As measured, BaTiO3 (Pm-3m) has a Young's modulus of 120 GPa (cubic, ceramic, above Tc), a C11 of 214 GPa (cubic), a C12 of 140 GPa (cubic) and a C44 of 108 GPa (cubic, single crystal, paraelectric phase). As measured, BaTiO3 (tetragonal, P4mm) has a shear modulus of 67 GPa (polycrystal, 293 K).
Task: estimate the revTPSS result for cubic BaTiO3.
Answer: Voigt–Reuss–Hill shear modulus 116.8 GPa, Young's modulus (Voigt–Reuss–Hill average) 286.2 GPa, C11 313.1 GPa, C12 104.1 GPa and C44 125.8 GPa

Task: estimate the DFT (LDA) result for Ba2TiO4 in I4/mmm, no. 139.
Answer: calculated energy band gap 1.7 eV

Q: What does HSE06@PBE give for InGa5N6 in P3m1 (+3% biaxial strain in the (0001) plane)?
A: The calculated energy band gap is 1.9 eV.

Q: What does DFT (r2SCAN) give for fluorite-type ScH2 in Fm-3m (+3% biaxial strain in the (001) plane, other dimensions held)?
A: The mean nearest-neighbour (NN) spacing is 2.107 Å, the d_min(H–first shell) is 2.107 Å and the maximum distance from H to its first-shell neighbors is 2.107 Å.